First-principles data

Be5Sb2Te4 (C2221) by r2SCAN+rVV10 -> net magnetic moment μ 0.0 μB/atom